Simulation summary

PBEsol run on HfO2: monoclinic HfO2 with 2 O added, in charge state −2, structure a914dd finished: energy from the start = -0.41 eV
PBEsol run on (001) surface of silicon after addition of 1 P and 1 H and removal of 3 Si (geometry 032217) finished: energy from the start = -2.00 eV